DFT results

Q: What does r2SCAN give for GdFe6Ga6 [Immm]?
A: The Gd 5d orbital occupancy per atom is 2.6, the normalized first moment of the occupied Gd 5d projected density of states about E_F is -2.81 eV, the Gd 4f orbital occupancy per atom is 7.0, the normalized first moment of the occupied Gd 4f projected density of states about E_F is -4.87 eV, the Fe 3d orbital occupancy per atom is 6.7 and the normalized first moment of the occupied Fe 3d projected density of states about E_F is -2.48 eV.

Task: estimate the r2SCAN result for CaPbCr2O8 [P-3m1].
Answer: Pb 6s orbital occupancy per atom 1.9, band center ε_6s − E_VBM of occupied Pb states -5.14 eV, Pb 6p orbital occupancy per atom 0.7, band center ε_6p − E_VBM of occupied Pb states -3.29 eV, Cr 3d orbital occupancy per atom 3.9 and band center ε_3d − E_VBM of occupied Cr states -3.71 eV